Computed values

Within r2SCAN+rVV10, CsNiBr3 (caesium nickel bromide) (space group No. 194) is found to have a density of 4.82 g/cm³, an energy above competing phases of -44 meV/atom and a cohesive energy of 3.31 eV/atom. Within r2SCAN, TbFeO3 (terbium orthoferrite) (space group No. 161) is found to have a density of 7.54 g/cm³ and an energy above competing phases of 50 meV/atom. Measurements on TbFeO3 (orthorhombic perovskite, Pnma) find a density of 7.66 g/cm³. Within r2SCAN, Na2ZrF6 (sodium hexafluorozirconate(IV)) (space group No. 189) is found to have a density of 4.14 g/cm³, an energy above competing phases of 16 meV/atom and a cohesive energy of 5.09 eV/atom. Cs3PtI (space group No. 148) was studied in PBE, where its density equals 3.96 g/cm³, its energy above competing phases equals 27 meV/atom and its cohesive energy equals 2.43 eV/atom. NaInSe2 (space group R-3m) was studied in r2SCAN+rVV10, where its density equals 5.19 g/cm³, its energy above competing phases equals -63 meV/atom and its cohesive energy equals 3.31 eV/atom. Within r2SCAN+rVV10, CsPbBr3 (caesium lead bromide) (space group No. 2) is found to have a density of 4.81 g/cm³, an energy above competing phases of 44 meV/atom and a cohesive energy of 3.11 eV/atom. In experiments on CsPbBr3 (orthorhombic, Pnma), the density is 4.87 g/cm³ (300 K). Within PBE, Ruddlesden–Popper Cs2PbI2Cl2 is found to have a density of 4.10 g/cm³, an energy above competing phases of -7 meV/atom and a cohesive energy of 2.87 eV/atom. Within r2SCAN, LiFeGe (space group No. 63) (no spin) is found to have a density of 6.25 g/cm³, a cohesive energy of 3.24 eV/atom and a states at Fermi level of 0.468 per eV per atom.